NbTiSi2 (Cmmm); DFT-PBE; formation energy: -0.4 eV per atom
tetragonal calcium lead titanium oxide CaPbTi₂O₆ (No. 99); DFT-PBEsol; formation energy: -2.8 eV per atom
trigonal ReS₃SeW (No. 156); DFT (LDA) (remark: doubtful: it includes the strain energy of another functional's geometry); formation energy: -0.7 eV per atom
monoclinic barium hexafluorosilicate (BaSiF₆) (No. 10); DFT-PBE; formation energy: -2.7 eV per atom; vs observed: BaSiF6 (R-3m): formation enthalpy -3.749 eV/atom (298 K)
monoclinic ordered TiSi₀.₅Ge₁.₅ (No. 8); revPBE (remark: doubtful: it includes the strain energy of another functional's geometry); formation energy: -0.1 eV per atom
half-Heusler GePtTi; DFT-PBEsol; formation energy: -0.9 eV per atom
monoclinic gallium aluminum selenide GaAlSe₃ (No. 8); DFT-PBEsol; formation energy: -0.6 eV per atom
orthorhombic intermetallic CoCuSn₈ (No. 21); vdW-DF-cx; formation energy: 0.0 eV per atom